1. Al2 Hf6 N1 [No. 225], In at infinite dilution: r2SCAN meta-GGA enthalpy of solution of In -0.85 eV, indium solution energy E$_{sol}$ at saturation -0.15 eV, In solute misfit volume ΔV 4.1 Å3
2. N1 Ti1 Zr2 [No. 71], In at infinite dilution: r2SCAN meta-GGA enthalpy of solution of In 1.38 eV, indium solution energy E$_{sol}$ at saturation 2.56 eV, In solute misfit volume ΔV -0.9 Å3
3. Ge64 Pt1 [No. 166], In at infinite dilution: r2SCAN meta-GGA enthalpy of solution of In 0.20 eV, indium solution energy E$_{sol}$ at saturation 0.60 eV, In solute misfit volume ΔV 10.5 Å3
4. B27 hafnium monoboride, In at infinite dilution: r2SCAN meta-GGA enthalpy of solution of In 2.72 eV, indium solution energy E$_{sol}$ at saturation 3.46 eV, In solute misfit volume ΔV -0.1 Å3
5. Co4 Fe5 [No. 139], In at infinite dilution: r2SCAN meta-GGA enthalpy of solution of In 1.25 eV, indium solution energy E$_{sol}$ at saturation 1.25 eV, In solute misfit volume ΔV 8.7 Å3
6. V6C5 [P3112], dilute In solute: r2SCAN meta-GGA enthalpy of solution of In 3.93 eV, indium solution energy E$_{sol}$ at saturation 3.93 eV, In solute misfit volume ΔV 6.8 Å3
7. C1 Zr3 [No. 166], In at infinite dilution: r2SCAN meta-GGA enthalpy of solution of In -1.71 eV, indium solution energy E$_{sol}$ at saturation -0.52 eV, In solute misfit volume ΔV -1.9 Å3
8. Fe2 Si3 [No. 164], In at infinite dilution: DFT (PBEsol) enthalpy of solution of In 1.82 eV, indium solution energy E$_{sol}$ at saturation 1.82 eV, In solute misfit volume ΔV 10.0 Å3
9. N2 Sc1 Ti1 [No. 166], In at infinite dilution: r2SCAN meta-GGA enthalpy of solution of In 2.38 eV, indium solution energy E$_{sol}$ at saturation 2.38 eV, In solute misfit volume ΔV 7.1 Å3
10. CuSi [Immm], dilute In solute: r2SCAN meta-GGA enthalpy of solution of In 0.54 eV, indium solution energy E$_{sol}$ at saturation 0.61 eV, In solute misfit volume ΔV 10.1 Å3
11. Fe5 Ir4 [No. 139], In at infinite dilution: r2SCAN meta-GGA enthalpy of solution of In 0.31 eV, indium solution energy E$_{sol}$ at saturation 0.59 eV, In solute misfit volume ΔV 5.4 Å3
12. B2 Ta3 [No. 127], In at infinite dilution: r2SCAN meta-GGA enthalpy of solution of In 2.30 eV, indium solution energy E$_{sol}$ at saturation 2.30 eV, In solute misfit volume ΔV 2.1 Å3